compound & space group & system & method & remark & result \\
\hline
Ba₂HfSe₄ & #139 & n-type carriers & HSE06 with spin–orbit coupling & - & thermopower at 300 K for a doping level of 1e+18 cm⁻³ -428 μV K⁻¹; thermopower at 300 K for a doping level of 1e+19 cm⁻³ -230 μV K⁻¹; thermopower at 300 K for a doping level of 1e+20 cm⁻³ -56 μV K⁻¹ \\
Ge₇Si₉ & #1 & valence-band holes & r2SCAN with spin–orbit coupling & The undoped crystal's own electrons and holes change the coefficient by 10 μV/K or more up to 10¹⁹ per cm³ at 900 K, and the second set's often at heavier doping and lower temperature too. Those values hang on the gap, and on giving electrons and holes the same relaxation time. r2SCAN usually makes a gap too narrow. HSE06 gives these bands a gap of 1.00 eV & thermopower at 300 K for a doping level of 1e+18 cm⁻³ 442 μV K⁻¹; thermopower at 300 K for a doping level of 1e+19 cm⁻³ 256 μV K⁻¹; thermopower at 300 K for a doping level of 1e+20 cm⁻³ 112 μV K⁻¹; thermopower at 300 K for a doping level of 1e+21 cm⁻³ 30 μV K⁻¹ \\
BaCaSc₂F₁₀ & #139 & at a temperature of 300 K & r²SCAN & - & phonon frequency at which cumulative κ_lat reaches 50% of the total 57 cm^-1; phonon frequency at which cumulative κ_lat reaches 90% of the total 282 cm^-1 \\
Y₂SeF₄ & #166 & - & r²SCAN & - & high-frequency dielectric constant ε∞ 4.10; ionic dielectric constant 12.1; refractive index n 2.02; double refraction 0.097; normal-incidence reflectivity from ε∞ 0.115; electronic polarizability αe 12.2 Å³ per formula unit \\
wurtzite BeTe & #186 & at a temperature of 600 K & r²SCAN & - & frequency below which phonons contribute 50% of κL in 100 nm grains 98 cm^-1; frequency below which phonons contribute 90% of κL in 100 nm grains 131 cm^-1 \\
Zn₅In₂S₈ & #119 & - & r²SCAN & signs depend on the cell's orientation & electronic contribution to the Pockels coefficient r13 -1.96 pm/V; electronic contribution to the Pockels coefficient r51 -1.95 pm/V \\
Ba2Bi2O2Te3 & C2/m & at 300 K & r2SCAN+rVV10 & - & median group speed of heat-carrying modes in the direction of best heat conduction 1.2 km s⁻¹; median lifetime of the phonons responsible for heat conduction along the easiest heat-flow direction 6.7 ps \\
Ba₃Sb₂P & #189 & n-type carriers & r2SCAN with spin–orbit coupling & The undoped crystal's own electrons and holes change the coefficient by 10 μV/K or more up to 10¹⁸ per cm³ at 600 K and up to 10¹⁹ at 900 K, and the second set's often at heavier doping and lower temperature too. Those values hang on the gap, and on giving electrons and holes the same relaxation time. r2SCAN usually makes a gap too narrow. HSE06 gives these bands a gap of 0.62 eV & thermopower at 900 K for a doping level of 1e+18 cm⁻³ -288 μV K⁻¹; thermopower at 900 K for a doping level of 1e+19 cm⁻³ -332 μV K⁻¹; thermopower at 900 K for a doping level of 1e+20 cm⁻³ -240 μV K⁻¹; thermopower at 900 K for a doping level of 1e+21 cm⁻³ -72 μV K⁻¹ \\
Mn₂FeWO₆ & #1 & at a temperature of 300 K & r2SCAN+U & - & a-axis phonon thermal conductivity κph 3.4 W m-1 K-1; κ_lat (b axis) 3.2 W m-1 K-1; lattice thermal conductivity along the c axis 3.2 W m-1 K-1 \\
BaPr₂Sc₂O₇ & #136 & - & r²SCAN & - & u_rms,∥c(O, 298 K) 0.087 angstrom; root-mean-square displacement of oxygen perpendicular to the c axis at 298 K 0.085 angstrom \\
Ba2FeRuO6 & Fm-3m & at 300 K & r2SCAN+U & - & frequency below which phonons contribute 50% of κL in 100 nm grains 104 cm^-1; frequency below which phonons contribute 90% of κL in 100 nm grains 276 cm^-1 \\
BaAgBiS₃ & #11 & - & r2SCAN and r2SCAN+rVV10 & - & highest longitudinal-optic (LO) polar mode frequency 270 cm^-1 \\